{"formula": "α-terbium", "xc": "SevenNet-0 (machine-learned potential)", "remark": "without LO-TO splitting", "highest phonon wavenumber at q = 0 (without LO–TO splitting) [cm-1]": 80}
{"formula": "Ge2 Ni3 Pt1 Si2", "sg": "Pm, monoclinic", "case": "(001) plane strained biaxially by -1.5%, remaining dimensions unchanged", "xc": "GGA-PBE", "D(E) averaged from about 0.2 eV below to about 0.2 eV above E_F [states/eV per atom]": 0.333, "E(ε) − E(0) [meV atom⁻¹]": 7.123, "direction-averaged in-plane stress σ_ip (positive for tension) [GPa]": -5.625}
{"formula": "moissanite-6H (silicon carbide)", "case": "biaxially strained by -1% in the (10-10) plane", "xc": "PET-OMat-S (machine-learned potential)", "E(ε) − E(0) [meV atom⁻¹]": 3.583, "direction-averaged in-plane stress σ_ip (positive for tension) [GPa]": -5.547}
{"formula": "Al2TaRu3 intermetallic", "sg": "P4/mmm, tetragonal", "xc": "GGA-PBE", "mean atomic volume [Å^3/atom]": 14.4}
{"formula": "Sr2HfPbO6 (strontium hafnium lead oxide)", "sg": "Fm-3m, cubic", "xc": "LDA", "mass per unit volume [g/cm³]": 7.814, "average nearest-neighbour interatomic distance [Å]": 2.206, "unit-cell edge length a [Å]": 8.235, "average Pb-site bond length (6 nearest neighbors) [Å]": 2.097}
{"formula": "3R delafossite YCuO2", "case": "+1% [0001] uniaxial strain", "lab value": "unstrained YCuO2 (phase not stated): optical gap = 3.5 eV", "xc": "PBE0", "calculated energy gap [eV]": 4.73}
{"formula": "R-niobium pentoxide", "case": "-1% [100] uniaxial strain", "xc": "GGA-PBEsol", "remark": "doubtful", "maximum distance from Nb to its first-shell neighbors [Å]": 2.186}
{"formula": "SnHgSTe", "sg": "R3m", "xc": "PET-OMAD-S (machine-learned potential)", "mean atomic volume [Å^3/atom]": 32.9}
{"formula": "PbMg2Se3", "sg": "P-3m1", "xc": "LDA (VWN)+SOC", "CBM effective mass [m0]": 0.27}
{"formula": "C2 O6 Sn1", "sg": "C2, monoclinic", "xc": "GGA-PBEsol", "formation energy per atom [eV atom⁻¹]": -1.16}
{"formula": "Ge1 Pd2 Pt2 Si3", "sg": "Pm, monoclinic", "xc": "GGA-PBE", "mean atomic volume [Å^3/atom]": 15.6}
{"formula": "Pb4Te3Se", "sg": "Pm-3m", "case": "+1% uniaxial strain along [110]", "xc": "GGA-PBEsol", "mean atomic volume [Å^3/atom]": 32.1}